Simulation summary

PBEsol+DMFT run on Zr₄Ta₃TiGe₄ (I-42m, No. 121) finished: largest paramagnetic-state d-shell local moment at long times = 0.169 μ_B, largest instantaneous d-shell moment m_inst = 1.605 μ_B, quasiparticle mass enhancement 1/Z = 1.034
optPBE-vdW run on W3Mo6MnCr2 (Imm2) finished: mean atomic volume = 14.9 A^3/atom